DFT results

Within r2SCAN, Rb3Sc(OH)6 in R-3c is found to have a G of 12.2 GPa, an elastic modulus (E) of 31.8 GPa, a ν of 0.30, a density of 3.14 g/cm^3, a modulus of hydrostatic compression of 25.8 GPa and a universal elastic anisotropy index of 0.66.
intermetallic Ti3TaNb in #12 was studied in r2SCAN, where its mean Ti Bader volume equals 14.1 Å³, its mean Ta Bader volume equals 22.9 Å³ and its mean Nb Bader volume equals 22.8 Å³.
Within r²SCAN+rVV10, CdAg2SiSe4 in #121 is found to have an effective mass of electrons of 0.13 m_e.
Within r2SCAN, the strontium magnesium copper germanide SrMgCu2Ge2 in #164 is found to have an incompressibility of 71 GPa.
Within r2SCAN, the niobium vanadium silicide Nb2V3Si in #166 is found to have an interband ε2 at 0.5 eV of 115, an interband ε2 at 0.75 eV of 64, an interband ε2 at 1 eV of 36, an interband ε2 at 1.25 eV of 38, an interband ε2 at 1.5 eV of 33 and an interband ε2 at 2 eV of 35.
Within r²SCAN+rVV10, the gallium rhodium selenide GaRhSe3 in #11 is found to have an occupied Se 4p band center relative to the valence band maximum of -3.01 eV.
Within r2SCAN, TaWC in P3m1 is found to have an average imaginary part of the interband relative permittivity (800–2500 nm) of 25.
intermetallic Sr4PdAu in #15 was studied in r²SCAN+rVV10, where its Vzz at the Pd nucleus equals 0.78 ×10²¹ V/m², its palladium electric field gradient (EFG) asymmetry parameter equals 0.95, its unsigned quadrupole coupling constant (QCC) of Pd equals 12.5 MHz and its highest zero-field quadrupole resonance frequency of the Pd nuclei equals 3.33 MHz.